DFT results

Q: What does SevenNet-0 (machine-learned potential) give for LiMnCl3 (space group R-3)?
A: The Hill-averaged shear modulus G_H is 5.75 GPa, the Young's modulus E in the Hill approximation is 15.59 GPa, the elastic stiffness constant C11 is 38.04 GPa, the elastic stiffness constant C12 is 14.82 GPa, the elastic stiffness constant C13 is 6.55 GPa and the elastic stiffness constant C33 is 32.22 GPa.

Task: estimate the r2SCAN result for the neutral tantalum vacancy (V_Ta) (3-fold site) in Al₂Mo₃Ta₃C₄ (space group P-3m1) (48 atoms per supercell) (remark: doubtful: the cells may differ in a second way, such as a distortion that only some of them made, so their differences needn't come from the stated change).
Answer: density of states N(E) averaged over approximately E_F ± 0.4 eV 0.416 states/eV per atom

Q: What does HSE06 give for the (10-10) surface of In3PAs2 (space group P-3m1) (10.2 Å film) (remark: doubtful)?
A: The density of states N(E) averaged over approximately E_F ± 0.2 eV is 0.403 states/eV per atom.

Q: What does PBEsol give for Pb₃Pd₂NiLu₃ (space group P-6)?
A: The mean atomic volume is 20.7 Å³ per atom.

Task: estimate the r2SCAN result for the (0001) surface plane of InCa₃N₃ (space group P6₃/m) (12.5 Å thin film).
Answer: ionisation energy 4.07 eV

Q: What does HSE06 give for a neutral Ga vacancy in Pt6AuGa (space group P4/mmm) (32-atom cell)?
A: The density of states N(E) averaged over approximately E_F ± 0.4 eV is 0.682 states/eV per atom.

Task: estimate the r2SCAN+D3(BJ)-ATM result for ZnGa4As4S (space group R3m).
Answer: mean atomic volume 21.9 Å³ per atom

Q: What does mTASK give for a sheet of AsSeCl (space group P3m1) (3 layers) (remark: doubtful)?
A: The work function is 3.31 eV.

Q: What does HSEsol give for SnPb₄Te₅ (space group I4/mmm)?
A: The calculated bandgap energy is 0.83 eV.
Measurements on Pb0.8Sn0.2Te (alloy, Fm-3m) find a band gap of 0.21 eV (300 K, p-type, electrolyte contact, near-surface region, capacitance-voltage extrapolation).

Task: estimate the optB88-vdW result for the (101) surface plane of In₂Pd₄La (space group I4/mmm) (8.7 Å thin film).
Answer: density of states N(E) averaged over approximately E_F ± 0.2 eV 0.485 states/eV per atom

Task: estimate the OFR2 result for SnInNi₆Sc₈ (space group P2/m) (remark: doubtful: it includes the strain energy of another functional's geometry).
Answer: formation energy from the elements -0.47 eV per atom

Q: What does PBEsol give for the (100) surface plane of Hg₃STe₂ (space group Imm2) (4.5 Å thin film)?
A: The EA is 3.85 eV.

Q: What does TASK give for Sn₂PbS₃ (space group P-3m1)?
A: The calculated lowest direct bandgap is 0.239 eV.

Task: estimate the r2SCAN result for substitutional phosphorus on the selenium site (P_Se) (next to 4 Cd) in ZnCd₂S₂Se (space group R3) (1 out of 4).
Answer: cell parameter a 7.022 Å, length of lattice vector c 20.33 Å, average distance from the dopant site to its 4 nearest neighbors 2.482 Å and volume change per atom -0.982 %

Q: What does PET-OMat-S (machine-learned potential) give for a neutral selenium-on-molybdenum antisite (Se_Mo) in VMoS₂Se₂ (space group P-6m2) (24-atom supercell, referenced to the pure elements) (remark: doubtful: it includes the strain energy of another functional's geometry)?
A: The energy of formation is 4.93 eV.

Q: What does CAM-B3LYP give for Al2B4N5P (space group P1)?
A: The calculated max. energy gap near E_F is 5.737 eV and the calculated E_LUMO − E_HOMO is 5.737 eV.

Q: What does PBEsol give for a (110) film of In2Te (about 12 Å thick, with Ag for the outermost In)?
A: The density of states N(E) averaged over approximately E_F ± 0.2 eV is 0.184 states/eV per atom.

Q: What does HSE06 give for Sc2InGa4AlAs8 (space group Pm)?
A: The mean atomic volume is 25.1 Å³ per atom.

Task: estimate the r2SCAN+D3(BJ)-ATM result for ordered Sn₀.₈Ge₀.₂S₀.₈Se₁.₂ (space group Cm).
Answer: effective mass of electrons 0.43 m_e

Q: What does PBEsol give for the (010) surface plane of Sn₂Au₃Pd₂ (space group C2/m) (3.5 Å thin film)?
A: The surface energy per unit area is 1.04 J/m².

Task: estimate the LDA result for a neutral silicon-on-tin antisite (Si_Sn) (site 1 of 2) in SnSi₆ (space group Cm) (42 atoms per supercell).
Answer: calculated E_LUMO − E_HOMO 0.000 eV

Q: What does PBEsol give for a neutral F interstitial in CsMg3CdAs3 (space group Pmm2) (32-atom cell, from the pure elements)?
A: The energy of formation is -3.14 eV.

Task: estimate the r2SCAN+rVV10 result for a two-dimensional crystal of MnMg₂I₆ (space group P-31m) (1L).
Answer: cleaving energy 0.20 J/m²

Task: estimate the PET-MAD-S 1.6+D3(BJ) (machine-learned potential) result for PbCs₄Ge₃Sb₄ (space group Cm).
Answer: formation energy from the elements -0.36 eV per atom

Q: What does r2SCAN give for substitutional copper on the aluminum site (Cu_Al) in zinc blende AlAs (space group F-43m) (1 out of 16) (remark: doubtful: the moment doesn't fit the electron count, so bands are partly filled on this k-mesh)?
A: The total spin magnetic moment of the cell is 0.889 μ_B and the largest local spin magnetic moment μ_spin is 0.192 μ_B.

Task: estimate the r2SCAN result for a neutral Au-on-In antisite (site 2 of 3) in Pd4AuIn3 (space group P4/mmm) (32-atom cell).
Answer: max. displacement of host atoms 0.089 Å

Q: What does TM give for the (110) surface plane of Mg₃Ba (space group Fm-3m) (16.5 Å thin film)?
A: The density of states N(E) averaged over approximately E_F ± 0.2 eV is 0.780 states/eV per atom.

Task: estimate the PBEsol result for ordered Ag₂SiTe₀.₅Se₂.₅ (space group Cm).
Answer: mean atomic volume 24.9 Å³ per atom

Q: What does HSEsol give for the (010) surface plane of GaY₃Se₂ (space group Immm) (14.4 Å thin film)?
A: The density of states N(E) averaged over approximately E_F ± 0.2 eV is 0.197 states/eV per atom.

Task: estimate the r2SCAN result for the (100) surface plane of Pt₈Zr (space group I4/mmm) (8.4 Å thin film).
Answer: surface energy per unit area 2.23 J/m²

Q: What does WC give for substitutional zinc on the copper site (Zn_Cu) in Cu₂CaO₄ (space group Pmna) (1 out of 8) (remark: doubtful: it includes the strain energy of another functional's geometry)?
A: The substitution energy is -0.54 eV.

Task: estimate the HSE06 result for RuSn (space group Pm-3m).
Answer: calculated E_LUMO − E_HOMO 0.000 eV